First-principles data

formula  space group  functional  remark  result
hexagonal U₃Cu₂Se₇  P6₃, No. 173  r²SCAN  -  effective density of valence states at 300 K 1.3e+19 per cm³; distance to the next valence band of its spin 0.06 eV; distance to the valence top of the other spin 0.04 eV
rhombohedral PdBi₂SrO₆  R3, No. 146  r²SCAN  elastically unstable  elastic constant (C11) 104 GPa; elastic constant (C12) 165 GPa; elastic constant (C13) 66.2 GPa; elastic constant (C33) 97.2 GPa; elastic constant (C44) 14.3 GPa; elastic constant (C14) -27.8 GPa